* a regular C-C bond with added 2 H near the interface of SiO2 on the polar faces of 4H-SiC (model 4), 1.1 Å into the 4H-SiC from interface 1, the Si face, (0001), of 4H-SiC against SiO2: TASK (remark: one site in one model; one charge is only metastable; the passivant doesn't stay bonded at the defect; the defect moves or rebonds away from this site; the same calculation in HSE06 missed its lab check) Fermi level above the 4H-SiC VBM at which charge states +4 and +2 have equal formation energy -1.38 eV, Fermi level above the 4H-SiC VBM at which charge states +3 and +2 have equal formation energy -2.76 eV